{"compound": "Sr2Co2O5", "space_group": "Cm", "method": "r2SCAN+U", "me*[010] [m0]": 9.4, "electron effective mass at 11° from the a axis [m0]": 12, "electron effective mass along a direction 11° from the reciprocal axis c* [m0]": 19}
{"compound": "AgAlF6Zn", "space_group": "P-31c", "method": "DFT (r2SCAN)", "effective mass of electrons in the (001) plane [m0]": 0.54, "effective mass of electrons along the crystallographic c axis [m0]": 0.56}